DFT results

At the PET-MAD-S 1.6 (machine-learned potential) level, substitutional calcium in body-centered cubic gold (1-in-32 replacement) shows a substitution energy E_sub of -2.43 eV.